| crystal | space group | system | theory | remark | isotropic hyperfine constant a(²⁹Si) [MHz] | b(²⁹Si) (A∥ = a + 2b) [MHz] |
|---|---|---|---|---|---|---|
| diamond cubic Si | Fd-3m | interstitial Nb, charge 0, spin 1/2, about C3v symmetry, nucleus: Si with 4 Si at 2.35 to 2.48 Å and 1 Nb at 2.74 Å, 2.74 Å from the atom with the most spin, mean of 3 alike | PBEsol on HSE06 geometries | sensitive to the k-mesh; the isotropic part lacks core polarization | -4.96 | -7.11 |
| 3C-SiC | F-43m | N on C's site next to a vacancy of C, 3C polytype, charge 0, spin 1/2, about Cs symmetry, nucleus: Si with 4 C at 1.88 to 1.89 Å, 3.06 Å from the atom with the most spin, mean of 2 alike | DD-PBE0 on HSE06 geometries | the isotropic part lacks core polarization | -16.6 | -2.33 |